First-principles data

| formula | symmetry | observed | method | remark | result |
|---|---|---|---|---|---|
| InGaAl5As7 | R3m | - | HSE06 | - | density 4.226 g/cm³; mean distance to the nearest neighbour 2.468 Å; lattice constant a 4.060 Å; lattice constant c 69.69 Å; mean distance from the As site to its 4 nearest neighbours 2.488 Å |
| Mn2Co3Ga | Cmmm | - | PBEsol | - | density 8.840 g/cm³; mean distance to the nearest neighbour 2.422 Å; lattice constant a 3.946 Å; lattice constant b 11.86 Å; lattice constant c 2.861 Å; mean distance from the Ga site to its 14 nearest neighbours 2.607 Å |
| monoclinic Cl | P21/c | Cl2 (solid, Cmce): density = 2.03 g/cm³ (solid state) | r2SCAN+D3(BJ) | - | density 2.189 g/cm³; β of the conventional cell 116.5 ° |
| cubic Cs2KVI6 | Fm-3m | - | r2SCAN | - | density 4.080 g/cm³; mean distance to the nearest neighbour 3.142 Å; lattice constant a 12.21 Å; mean distance from the I site to its first shell of neighbours 2.778 Å |
| monoclinic VZr5C6 | C2/m | - | r2SCAN | - | density 6.468 g/cm³; mean distance to the nearest neighbour 2.269 Å; lattice constant a 5.668 Å; lattice constant b 9.819 Å; lattice constant c 5.668 Å; β of the conventional cell 109.5 ° |
| Pb3Mn5S8 | P3m1 | - | r2SCAN | not the ground state | density 4.549 g/cm³; mean distance to the nearest neighbour 2.521 Å; lattice constant a 4.065 Å; lattice constant c 29.41 Å; mean distance from the Mn site to its 4 nearest neighbours 2.448 Å |
| rhombohedral In2Al5P5Sb2 | R3m | - | r2SCAN | - | density 3.710 g/cm³; mean distance to the nearest neighbour 2.462 Å; lattice constant a 4.096 Å; lattice constant c 70.52 Å; mean distance from the Sb site to its 4 nearest neighbours 2.602 Å |
| CdCuO2 | I-42d | - | r2SCAN | - | density 6.298 g/cm³; mean distance to the nearest neighbour 2.016 Å; lattice constant a 4.738 Å; mean distance from the Cu site to its 4 nearest neighbours 1.950 Å |
| trigonal SrMnSO6 | P312 | - | HSE06 | - | density 4.308 g/cm³; mean distance to the nearest neighbour 1.775 Å; lattice constant a 4.743 Å; lattice constant c 5.353 Å; mean distance from the S site to its 6 nearest neighbours 1.658 Å |
| InGeSb | R3m | - | r2SCAN | - | density 6.483 g/cm³; mean distance to the nearest neighbour 2.845 Å; lattice constant a 4.050 Å; lattice constant c 33.45 Å; mean distance from the Ge site to its 6 nearest neighbours 2.887 Å |
| tetragonal Ni13CoIr2 | P4/mmm | - | PBEsol | - | density 11.37 g/cm³; mean distance to the nearest neighbour 2.400 Å; lattice constant a 5.833 Å; lattice constant c 5.178 Å; mean distance from the Ni site to its first shell of neighbours 2.549 Å |
| monoclinic W4Ir3RhCo2 | C2 | - | PBEsol | - | density 18.32 g/cm³; mean distance to the nearest neighbour 2.631 Å; lattice constant a 4.654 Å; lattice constant b 13.53 Å; lattice constant c 4.655 Å; β of the conventional cell 108.5 ° |
| triclinic C56H62Ge2 | P-1 | - | rVV10 | - | density 1.343 g/cm³; mean distance to the nearest neighbour 1.151 Å; lattice constant a 8.175 Å; lattice constant b 11.35 Å; lattice constant c 12.06 Å; mean distance from the Ge site to its 4 nearest neighbours 1.985 Å |
| tetragonal NdY2O4Cl | P4/mmm | - | PBEsol | - | density 5.221 g/cm³; mean distance to the nearest neighbour 2.347 Å; lattice constant a 3.895 Å; lattice constant c 8.835 Å; mean distance from the Y site to its 4 nearest neighbours 2.152 Å |
| monoclinic CdWSe4 | P2/c | - | PBEsol | - | density 7.043 g/cm³; mean distance to the nearest neighbour 2.460 Å; lattice constant a 5.933 Å; lattice constant b 7.734 Å; lattice constant c 6.293 Å; β of the conventional cell 91.78 ° |
| tetragonal VCoGe | P42/mmc | - | r2SCAN | - | density 7.222 g/cm³; mean distance to the nearest neighbour 2.390 Å |
| triclinic Ag3AuS6 | P1 | - | r2SCAN | - | density 5.672 g/cm³; mean distance to the nearest neighbour 2.370 Å; lattice constant a 5.062 Å; lattice constant b 6.276 Å; lattice constant c 7.576 Å; mean distance from the S site to its first shell of neighbours 2.401 Å |
| YScMg6 | P4/mmm | - | r2SCAN | - | density 2.415 g/cm³; mean distance to the nearest neighbour 3.199 Å; lattice constant a 4.590 Å; lattice constant c 9.129 Å; mean distance from the Mg site to its 12 nearest neighbours 3.240 Å |
| hexagonal RbCoO2 | P63/mmc | RbCoO2 (orthorhombic, Pbca): density = 4.46 g/cm³ (powder, directly measured, not X-ray density) | PBEsol | - | density 6.242 g/cm³; mean distance to the nearest neighbour 2.148 Å; lattice constant a 3.026 Å; lattice constant c 11.83 Å; mean distance from the Rb site to its 6 nearest neighbours 2.704 Å |
| orthorhombic Zr3Sn3Ta2N2 | Fmmm | - | r2SCAN | - | density 9.232 g/cm³; mean distance to the nearest neighbour 2.394 Å; lattice constant a 8.621 Å; lattice constant b 8.760 Å; lattice constant c 9.715 Å; mean distance from the Sn site to its 2 nearest neighbours 2.374 Å |
| rhombohedral FeCo | R-3m | FeCo (phase not stated): density = 8.3 g/cm³ (Permendur, nominal 50% Co) | PBEsol | - | density 8.875 g/cm³; mean distance to the nearest neighbour 2.473 Å; lattice constant a 2.480 Å; lattice constant c 12.10 Å; mean distance from the Co site to its 12 nearest neighbours 2.476 Å |
| Au4Hg3 | Immm | - | r2SCAN | - | density 17.07 g/cm³; mean distance to the nearest neighbour 2.915 Å; lattice constant a 3.205 Å; lattice constant b 4.088 Å; lattice constant c 20.64 Å; mean distance from the Hg site to its 12 nearest neighbours 3.020 Å |
| Hf4Fe2IrRh | P4/mmm | - | PBEsol | - | density 14.51 g/cm³; mean distance to the nearest neighbour 2.750 Å; lattice constant a 4.498 Å; lattice constant c 6.339 Å; mean distance from the Hf site to its 8 nearest neighbours 2.751 Å |
| Bi2AlSbTe6 | Pm | - | r2SCAN+rVV10 | - | density 6.793 g/cm³; mean distance to the nearest neighbour 2.932 Å; lattice constant a 7.391 Å; lattice constant b 4.243 Å; lattice constant c 10.68 Å; β of the conventional cell 103.4 ° |